* TaMo2 (P4/mmm), (110) surface, 4.5 Å film: GGA-PBEsol work function 4.55 eV
* HfVS2Se2 (Pm, #6), two-dimensional crystal, 1-layer: rVV10 (remark: doubtful) work function 5.77 eV
* HfTiAuCu (P4mm, #99), (110) surface, 6.9 Å thick film: GGA-PBEsol work function 4.33 eV
* Fe13Si2 (C2/m, #12), (100) surface, 11.3 Å thick film: TASK (remark: doubtful) work function 3.98 eV